Calculated properties

Sc<sub>2</sub>NiIr<sub>5</sub>B<sub>2</sub> (space group P4/mbm) was studied in DFT (r2SCAN), where its B 2p PDOS per atom integrated over occupied states equals 2.6 and its centroid of the occupied B 2p PDOS (E<sub>F</sub> = 0) equals -5.39 eV.
KLaTiS<sub>4</sub> (space group P2<sub>1</sub>/m) was studied in r²SCAN+rVV10 shifted to the HSE06 gap, where its refractive index approximately perpendicular to (001) at a wavelength of 589 nm equals 2.36, its refractive index n along [010] at λ = 589 nm equals 2.45 and its RI at 589 nm (vibration direction 3° from a) equals 2.54.
SrCu<sub>3</sub> (space group Pmmn) was studied in DFT (r2SCAN), where its electric field gradient V<sub>zz</sub> at Sr equals -6.64 ×10²¹ V/m², its electric field gradient asymmetry η at the strontium nucleus equals 0.43, its abs(C<sub>Q</sub>) for Sr equals 48.9 MHz and its highest zero-field quadrupole resonance frequency of the Sr nuclei equals 8.03 MHz.
Within DFT (r2SCAN), MgAu<sub>4</sub>Zn<sub>2</sub>In (space group R-3m) is found to have a DOS(E<sub>F</sub>) of 0.26 per eV per atom.